DFT results

monoclinic TaNbO₅(010) slab (Cm, No. 8), 9.6 Å slab by vdW-DF-C09 -> electron affinity χ 4.06 eV
tetragonal CaSnPb₂ (P4/mmm, No. 123), substitutional Sr impurity at the Ca site (SrCa), dopant: Sr, 12.5% by WC (remark: doubtful) -> density of states within about 0.4 eV of the Fermi energy 0.414 states/eV per atom
C49 TiSi₂(001) slab (Cmcm, No. 63), 8.8 Å slab by r2SCAN -> calculated energy band gap 0.00 eV [expt.: bulk TiSi2 (C49, Cmcm): band gap 0 eV (metallic, no gap)]
B1 HfC, substitutional Mn impurity at the Hf site (MnHf), 1 out of 16 by PBE -> substitution energy E_sub 3.69 eV